Simulation summary

| compound | method | interfacial energy per unit area (γ_int) [J/m^2] |
|---|---|---|
| TaIr3 on GaN(10-10) | r2SCAN | 2.43 |
| ScNiGa2 on BAs(001) | r2SCAN | 0.70 |